Simulation summary

SrLaPd$_{2}$As$_{2}$ (Imm2) by vdW-DF (remark: doubtful: it includes the strain energy of another functional's geometry) => ΔH$_{f}$ -1.11 eV atom⁻¹
Ga$_{9}$NAs$_{8}$ (P31m), point defect V$_{Ga}^{0}$ (site 2 of 4), pure-element reservoirs, 36-atom supercell by LDA (remark: doubtful: it includes the strain energy of another functional's geometry) => formation energy E$_{f}$ 2.77 eV
Mo$_{4}$S$_{5}$Se$_{2}$Te (Pm), two-dimensional (2D) nanosheet, 2-layer stack by rVV10 => m$_{e}$* 0.59 m_0
GaPOS3 (P1) by LDA => calculated widest DOS gap near the Fermi level E$_{F}$ 2.865 eV, calculated energy separation between the highest filled and lowest empty states 2.865 eV
MoW$_{5}$Ir$_{4}$Ni$_{2}$ (Cm) by r²SCAN => ΔH$_{f}$ -0.01 eV atom⁻¹
Fe2Si (P-62m), (10-10) surface, 22.2 Å film by GGA-PBEsol => work function φ 4.88 eV
TiIr$_{4}$Zn$_{2}$Ga (P4/mmm), point defect Mg$_{Ti}$, sublattice concentration 1/4 by r²SCAN => DOS near E$_{F}$ (about ±0.4 eV) 0.256 states/eV per atom
WRu$_{2}$ (I4$_{1}$/amd), (001) slab, 11.7 Å thin film by MVS => work function φ 4.90 eV
Ni$_{3}$AuSb$_{8}$ (R$\bar{3}$), (0001) slab, 10.9 Å thin film by r²SCAN => mean NN distance 2.540 Å, z$_{max}$ − z$_{min}$ of the slab's atomic positions 9.773 Å, shortest nearest-neighbor distance 2.479 Å
Y$_{6}$As$_{2}$PTe$_{3}$ (P$\bar{1}$), point defect Se$_{Te}$ (site 2 of 2), sublattice concentration 1/9 by GGA-PBEsol => DOS near E$_{F}$ (about ±0.4 eV) 0.338 states/eV per atom
Ru2Si (C2/m), (001) surface, 21.7 Å film by PET-OMAD-S (machine-learned potential) => surface energy γ 2.55 J/m²
YCu$_{4}$As$_{2}$ (P4$_{2}$/mnm) by GGA-PBEsol => stiffness matrix element C33 208.4 GPa, stiffness matrix element C44 47.70 GPa, Poisson's ratio (Voigt–Reuss–Hill average) 0.326, longitudinal sound speed in the polycrystalline material 4.892 km/s, aggregate shear-wave velocity V$_{S}$ 2.487 km/s, Θ$_{D}$ (elastic) 336.5 K
Cd$_{2}$SeTe (P4/nmm), (100) slab, 6.2 Å thin film by HSE (remark: doubtful) => DOS near E$_{F}$ (about ±0.2 eV) 0.133 states/eV per atom
vanadium disulfide (P6$_{3}$mc), point defect Bi$_{V}$, sublattice concentration 1/8 by r2SCAN+rVV10 => DOS near E$_{F}$ (about ±0.4 eV) 0.481 states/eV per atom, spin polarisation in the vicinity of the Fermi level 75.03 %, net spin magnetic moment per cell 7.49 μ_B, maximum atom-resolved spin moment 1.301 μ_B
LaCoC$_{2}$ (Amm2), point defect Rh$_{Co}$, sublattice concentration 1/8 by HISS => DOS near E$_{F}$ (about ±0.4 eV) 0.069 states/eV per atom
Al$_{6}$N$_{5}$As (R3), point defect Er$_{Al}$ (site 2 of 4), sublattice concentration 1/12 by GGA-PBEsol => calculated widest DOS gap near the Fermi level E$_{F}$ 1.127 eV, calculated energy separation between the highest filled and lowest empty states 0.333 eV
Ti$_{2}$GaN MAX phase, point defect Mo$_{Ti}$, sublattice concentration 1/16 by r2SCAN+SOC => energy of substitution 1.95 eV
Ta$_{5}$NbMo$_{6}$ (Immm), (001) slab, 6.8 Å thin film by r2SCAN+SOC => DOS near E$_{F}$ (about ±0.2 eV) 1.015 states/eV per atom
Ti$_{5}$InBi$_{2}$ (I4/mcm), (101) slab, 12.0 Å thin film by r2SCAN+SOC => DOS near E$_{F}$ (about ±0.2 eV) 1.105 states/eV per atom
Lu5ScAl2N (I4mm) by HSE => DOS near E$_{F}$ (about ±0.4 eV) 0.653 states/eV per atom, Sc$_{6}$Al$_{2}$N–Lu$_{6}$Al$_{2}$N mixing energy (Fm$\bar{3}$m endmembers as reference) 5.713 meV atom⁻¹
Ga$_{5}$P$_{2}$As$_{2}$Sb (C2), (100) slab, 8.9 Å thin film by HISS => CBM depth below vacuum 3.78 eV
HfZr3O8 (C222), Y substituting for Zr (site 1 of 2), 1 in 12 by r2SCAN+D3(BJ)-ATM => net spin magnetic moment per cell 1 μ_B, maximum atom-resolved spin moment 0.102 μ_B
CsBiSTe (R3m) by PET-OMat-S (machine-learned potential) => stiffness matrix element C44 15.87 GPa, Poisson's ratio (Voigt–Reuss–Hill average) 0.275, longitudinal sound speed in the polycrystalline material 2.870 km/s, aggregate shear-wave velocity V$_{S}$ 1.600 km/s, Θ$_{D}$ (elastic) 159.9 K
La$_{3}$In$_{3}$Ga (P$\bar{1}$) by r²SCAN => DOS near E$_{F}$ (about ±0.4 eV) 0.773 states/eV per atom
HfCu2 (I4/mmm) by r²SCAN => volume 14.8 Å3/atom
TaMnIrRh (I$\bar{4}$m2), point defect Ir$_{Mn}^{0}$, simulation box of 32 atoms by HISS => DOS near E$_{F}$ (about ±0.4 eV) 0.344 states/eV per atom, spin polarisation in the vicinity of the Fermi level -2.30 %, net spin magnetic moment per cell 4.984 μ_B, maximum atom-resolved spin moment 4.311 μ_B
CdHgZn$_{2}$Te$_{4}$ (I$\bar{4}$) by Stillinger-Weber (force field) => aggregate shear-wave velocity V$_{S}$ 1.706 km/s, Θ$_{D}$ (elastic) 181.2 K
Zr$_{3}$Pd$_{2}$Al (P4/mmm) by HSE => DOS near E$_{F}$ (about ±0.2 eV) 0.650 states/eV per atom
ditungsten carbide, (11$\bar{2}$0)-cut slab, thickness ~10 Å, V replacing the outermost W atoms by HSE => calculated E$_{g}$ 0.00 eV
Mg2NiAg (P4/mmm) by MS1 => DOS near E$_{F}$ (about ±0.4 eV) 0.414 states/eV per atom
In2BP3 (I-4m2), Zn substituting for In, 1 in 10 by WC (remark: doubtful: it includes the strain energy of another functional's geometry) => energy of substitution -0.05 eV
ZnHg$_{3}$Se$_{4}$ (Cm) by Stillinger-Weber (force field) => Hill-averaged shear modulus G$_{H}$ 21.09 GPa, Hill Young's modulus E$_{H}$ 56.16 GPa, highest Γ-point phonon frequency of the simulation cell 299.6 cm^-1, ZnSe–HgSe mixing energy (P63mc endmembers as reference) 12.54 meV atom⁻¹, Poisson's ratio (Voigt–Reuss–Hill average) 0.332, longitudinal sound speed in the polycrystalline material 3.311 km/s